Calculated properties

- MoTaS$_2$Se$_2$ [P3m1], Sb-for-Se substitution (site 1 of 4), 1 in 12: PET-MAD-S 1.6 (machine-learned potential) (remark: doubtful: it includes the strain energy of another functional's geometry) substitution energy 1.5 eV
- EuSeO$_3$Cl [Pnma], Cr-for-Se substitution, 1 in 4: DFT (r2SCAN) (remark: doubtful: the run may have ended in a false, metastable or unconverged electronic or spin state) substitution energy -3.0 eV
- chalcopyrite cadmium tin phosphide, Mn-for-Cd substitution, 1 in 8: MACE-MPA-0 (machine-learned potential) substitution energy 0.6 eV
- CdCaI$_4$ [C2/m], Br-for-I substitution (next to 1 Ca and 2 Cd), 1 in 24: PET-OMat-S+D3(BJ) (machine-learned potential) substitution energy -0.4 eV